DFT results

## AgAuS in P2₁/m
rVV10 results
cell length a: 4.170 Å
cell length b: 6.048 Å
c lattice constant: 5.860 Å

## Fe₃CoNi₆ in P2₁/m
r²SCAN results
cell length a: 6.620 Å
cell length b: 4.041 Å
c lattice constant: 8.643 Å
mass per unit volume: 8.794 g/cm3
average distance from each atom to its closest neighbor: 2.449 Å
conventional unit-cell parameter β: 109.1 deg